Computed values

With DFT (PBEsol), we obtain for B diffusion along the Σ5 (310)[001] symmetric tilt grain boundary in bcc W (remark: the same calculation in r2SCAN missed its lab check) an energy difference between substitutional B and the most stable state of B there of 2.80 eV and an energy of the B interstitial relative to the lowest-energy B configuration there of 0.00 eV.